[r2SCAN+rVV10] ferroelectric orthorhombic HfO2(100)/cubic Rb2SnCl6(100): work of separation W_sep = 0.320 J/m^2, minimum interfacial distance = 2.87 angstrom, potential step due to the interface dipole = 1.78 eV
[r2SCAN+rVV10] monoclinic NbTe2(10-1)/orthorhombic Y3TaO7(010): minimum interfacial distance = 1.93 angstrom, potential step due to the interface dipole = 1.40 eV
[r2SCAN+rVV10] hexagonal Mg(0001)/hexagonal CaIn2P2(0001) (remark: this method failed a lab check: work of separation): work of separation W_sep = 1.45 J/m^2
[r2SCAN+rVV10] hexagonal V2AlC(0001)/cubic PbS(100): minimum interfacial distance = 2.28 angstrom, potential step due to the interface dipole = 0.594 eV
[r2SCAN+rVV10] rhombohedral La2GeI2(0001)/orthorhombic Ag3PS4(010): work of separation W_sep = 0.230 J/m^2, minimum interfacial distance = 3.58 angstrom, potential step due to the interface dipole = -0.149 eV
[r2SCAN meta-GGA] Bi/a-Al2O3 interface (remark: a learned potential made the glass; this method failed a lab check: effective work function on HfO₂): effective work function (EWF) = 4.32 eV
[HSE06 with spin–orbit coupling] junction between In0.5625Ga0.4375As0.0625P0.75Sb0.1875 and Al0.0625In0.9375As (substrate: InP(001)): electron barrier from In0.5625Ga0.4375As0.0625P0.75Sb0.1875 into Al0.0625In0.9375As = -0.435 eV, hole barrier from In0.5625Ga0.4375As0.0625P0.75Sb0.1875 into Al0.0625In0.9375As = -0.116 eV, computed bandgap of In0.5625Ga0.4375As0.0625P0.75Sb0.1875 = 1.02 eV, computed bandgap of Al0.0625In0.9375As = 0.465 eV
[r2SCAN+rVV10] I41/amd TaBO4(110) on Ibam SiSe2(110): work of separation W_sep = 0.162 J/m^2, minimum interfacial distance = 3.00 angstrom, potential step due to the interface dipole = 0.124 eV
[r2SCAN+rVV10] β-Ta2N(10-10)/fcc Cu(110), coincidence cell 4: work of separation W_sep = 3.28 J/m^2, minimum interfacial distance = 2.00 angstrom, contact potential difference V_CPD = -0.287 eV
[r2SCAN+rVV10] δ-NbN(100)/rock-salt InTe(100): work of separation W_sep = 1.28 J/m^2, minimum interfacial distance = 2.97 angstrom, contact potential difference V_CPD = -1.21 eV
[r2SCAN+rVV10] I-42d CuAlSe2(101) on I-42d CuInS2(101): work of separation W_sep = 1.38 J/m^2, minimum interfacial distance = 2.25 angstrom, potential step due to the interface dipole = -0.191 eV
[r2SCAN+rVV10] cubic LaSn3(110)/cubic ZrOS(110): minimum interfacial distance = 2.40 angstrom, potential step due to the interface dipole = -0.770 eV